Q: What does N12 give for rhombohedral YAlCO (R-3m)?
A: The hole mass (harmonic mean over directions) is 0.390 m_e.

Q: What does r²SCAN+rVV10 give for a sheet of Mo2SeTe3 (P2/m) (4 layers)?
A: The hole mass (harmonic mean over directions) is 2.082 m_e.

Task: estimate the r²SCAN+D4 result for rhombohedral Rb3Na2AuSb2 (R-3m).
Answer: hole mass (harmonic mean over directions) 0.546 m_e

Q: What does r²SCAN+D3(BJ) give for orthorhombic InSb3S6 (Cmc21) (remark: doubtful)?
A: The hole mass (harmonic mean over directions) is 1.164 m_e.

Task: estimate the r²SCAN+SOC result for trigonal ordered K0.5Na0.5CuTe (P-3m1).
Answer: hole mass (harmonic mean over directions) 0.192 m_e

Task: estimate the LDA result for tetragonal magnesium thioaluminate (I-42m).
Answer: hole mass (harmonic mean over directions) 1.057 m_e

Task: estimate the vdW-DF-cx result for tetragonal ordered Hf2Pt2Al0.5In0.5Sb (I-4).
Answer: hole mass (harmonic mean over directions) 0.574 m_e

Q: What does PBEsol give for orthorhombic Al3In3P2As3Sb (Pmm2)?
A: The hole mass (harmonic mean over directions) is 0.291 m_e, the shear modulus (Hill average) is 32.28 GPa, the Young's modulus (Hill average) is 82.90 GPa, the highest zone-centre vibration of the computed cell is 379.3 cm⁻¹, the energy of mixing from In6P2As3Sb and Al6P2As3Sb in the Pmm2 structure is 13.96 meV/atom and the Poisson's ratio (Hill average) is 0.284.

Task: estimate the r²SCAN+D4 result for orthorhombic Ca8BiSbTe4Br2 (C222).
Answer: hole mass (harmonic mean over directions) 0.348 m_e and median energy of the optical transitions 4.686 eV

Q: What does GAM give for orthorhombic ordered Ba0.25Sr0.5Ca0.25S (Cmmm)?
A: The hole mass (harmonic mean over directions) is 0.612 m_e, the shear modulus (Hill average) is 30.44 GPa, the Young's modulus (Hill average) is 75.06 GPa, the highest zone-centre vibration of the computed cell is 244.6 cm⁻¹, the energy of mixing from Sr3CaS4 and Ba3CaS4 in the Cmmm structure is -0.471 meV/atom and the Poisson's ratio (Hill average) is 0.233.

Task: estimate the r²SCAN+D3(BJ)+SOC result for a sheet of LaH2I (P-3m1) (1 layer).
Answer: hole mass (harmonic mean over directions) 1.469 m_e

Q: What does PBEsol give for orthorhombic ordered Rb0.25K0.75Na0.5Li0.5Te (Fmm2) (remark: doubtful)?
A: The hole mass (harmonic mean over directions) is 0.663 m_e.

Q: What does r²SCAN+D3(BJ)-ATM give for tetragonal RbNa2SbO4 (I-42m) (remark: doubtful)?
A: The hole mass (harmonic mean over directions) is 3.360 m_e.

Task: estimate the PBEsol result for trigonal RbMgRhCl6 (P312) (remark: doubtful).
Answer: hole mass (harmonic mean over directions) 4.248 m_e

Task: estimate the LDA result for monoclinic ordered W0.5Mo0.5S2 (Pc).
Answer: hole mass (harmonic mean over directions) 0.773 m_e

Q: What does PBEsol give for monoclinic ordered In0.6Ga0.4P0.8Sb0.2 (Cm)?
A: The hole mass (harmonic mean over directions) is 0.092 m_e, the shear modulus (Hill average) is 35.16 GPa, the Young's modulus (Hill average) is 89.55 GPa, the Poisson's ratio (Hill average) is 0.274 and the Vickers hardness (empirical estimate) is 5.309 GPa.